Formula	System	Theory	Remark	min(apc, bpc, cpc) [Å]	Intermediate pseudo-cubic cell parameter [Å]	Pseudocubic long-axis length [Å]
tetragonal Hf0.5Zr0.5O2 in P42/nmc with Gd at 6.25% and Ti at 3.12% of the cation sites and O vacancies at 1.56% of the O sites for charge neutrality	no applied stress, one SQS realization with cell contents Zr15Hf14Gd2TiO63	DFT-PBEsol	not checked against measurements	5.080	5.081	5.150